DFT results

α-niobium dioxide (I4₁/a, No. 88), vacant Nb site (Va_Nb), at (0.13, 0.38, 0.22), Wyckoff 16f, defect E_form minimized over allowed chemical potentials; r2SCAN with HSE06 band edges (remark: further charges may be stable; The perfect crystal gains by a distortion that a defect or a carrier set off in another calculation, so it is probably unstable at 0 K, and these numbers are for the undistorted form); formation energy with the Fermi level at midgap 0.72 eV
BaGeO₃ (barium germanate) (P2₁2₁2₁, No. 19), Sb atom occupying a Ge lattice site (Sb_Ge), at the defect's most favorable μ limit; r2SCAN with HSE06 band edges; formation energy with the Fermi level at midgap 1.02 eV
Ba2 Na2 O2 S4 U1 (P1̄, No. 2), K atom occupying a Ba lattice site (K_Ba), at the defect's most favorable μ limit; r2SCAN with HSE06 band edges (remark: further charges may be stable); formation energy with the Fermi level at midgap 0.24 eV
orthorhombic indium vanadate, Mo atom occupying a vanadium lattice site (Mo_V), at the defect's most favorable μ limit; r2SCAN with HSE06 band edges (remark: further charges may be stable); formation energy with the Fermi level at midgap -0.43 eV
Ba2 Hf3 O8 (C2/m, No. 12), Nb atom occupying a Hf lattice site (Nb_Hf), Wyck. 4h, x/a = 0, y/b = 0.26, z/c = 0.5, allowed chemical potentials that minimize the defect's E_f; r2SCAN with HSE06 band edges; formation energy with the Fermi level at midgap -0.83 eV
Li₂HfO₃ (lithium hafnate) (C2/c, No. 15), Hf-on-Li antisite defect (Hf_Li), 4e (0, 0.24, 0.25), under optimal growth conditions for forming this defect; r2SCAN with HSE06 band edges (remark: further charges may be stable); formation energy with the Fermi level at midgap -3.20 eV
HoTaO₄ (holmium tantalate) (C2/c, No. 15), Co atom occupying a Ta lattice site (Co_Ta), at the defect's most favorable μ limit; r2SCAN with HSE06 band edges; formation energy with the Fermi level at midgap 0.77 eV
BiSnSbO6 (P312), W on Sb's site, in the growth that favours it most; r2SCAN with HSE06 band edges (remark: further charges may be stable); formation energy with the Fermi level at midgap 0.48 eV
Ca1 F1 N1 Sr1 (R3m, No. 160), O atom occupying a F lattice site (O_F), at the defect's most favorable μ limit; r2SCAN with HSE06 band edges (remark: further charges may be stable); formation energy with the Fermi level at midgap 0.44 eV
MgGeN₂ (magnesium germanium nitride) (Cm, No. 8), Ge self-interstitial (Geᵢ), in equilibrium with the host's decomposition products; r2SCAN with HSE06 band edges (remark: further charges may be stable); formation energy with the Fermi level at midgap 5.81 eV
beta-Ga2O3 (C2/m), Hf on Ga's site, site 4i at 0.34 0 0.19, in the growth that favours it most; r2SCAN with HSE06 band edges (remark: further charges may be stable); formation energy with the Fermi level at midgap -0.59 eV
Ba2 C6 Mg1 N6 O6 (R3̄, No. 148), O-on-N antisite defect (O_N), in equilibrium with the host's decomposition products; r2SCAN with HSE06 band edges (remark: further charges may be stable); formation energy with the Fermi level at midgap 1.62 eV
high-temperature La₂WO₆, La-on-W antisite defect (La_W), lattice site 2a (0 0.25 0.52), growth environment most favourable for its incorporation; r2SCAN with HSE06 band edges (remark: further charges may be stable); formation energy with the Fermi level at midgap 2.84 eV
F2 N1 P1 (Cmc2₁, No. 36), F-on-N antisite defect (F_N), at the defect's most favorable μ limit; r2SCAN+rVV10 with HSE06 band edges (remark: further charges may be stable); formation energy with the Fermi level at midgap 1.31 eV
Hf3O3N2 (Cmcm), Nb on Hf's site, site 8f at 0 0.14 0.56, in the growth that favours it most; r2SCAN with HSE06 band edges (remark: further charges may be stable); formation energy with the Fermi level at midgap 0.74 eV
Ca6 O8 Sn1 (Fm3̄m, No. 225), Al atom occupying a Sn lattice site (Al_Sn), at the defect's most favorable μ limit; r2SCAN with HSE06 band edges (remark: further charges may be stable); formation energy with the Fermi level at midgap 1.04 eV